Simulation summary

## Rh (Fm-3m), cleavage through a sheet of P on Rh sites in the (111) plane, 4.0 P per nm² or 1 per 4 primitive cells of the plane, neutral cell, cut between atomic planes 2.19 Å apart
PBEsol on rescaled r²SCAN geometries results
remark: the same calculation in r2SCAN missed its lab check
change in the relaxed work of separation per P atom (its segregation energy from the crystal to the new surface, negative if it embrittles): -1.29 eV
relative change in the relaxed work of separation (from the pure crystal's): -17.1 %